First-principles data

When the etch step HBr(g) → Br (on 1 Ga) + H (on 1 As) (HBr splitting its H-Br bond, starting over Ga and As) on bare (110) surface of GaAs (1.35 nm² cell) is calculated with r2SCAN+rVV10 (remark: not checked against measurements; no saddle was found; the barrier from the intact adsorbed state is unknown), the kinetic barrier from the starting point of the reaction pathway is 0.00 eV.
We ran RPBE//r2SCAN+rVV10 on the reaction H2 → H* + H* (with one H going to the surface's N) on bare tetragonal W2N(001), of the β-Mo2N type (1.46 nm² cell) (remark: r2SCAN+rVV10 missed its lab check on barriers; its electronic state is in doubt; the adsorbed molecule has a nearly broken bond; the slab has a lower form) and found that its surface reaction barrier starting from the adsorbed state is 1.29 eV.